compound & symmetry & system & theory & remark & ionization energy [eV] \\
\hline
In3STe2 & - & free-standing 2D crystal & r2SCAN+D4 & doubtful & 5.7 \\
CdPbSSe(11-20) slab & #160 & d_slab = 8.3 Å & DFT-PBEsol & - & 5.3 \\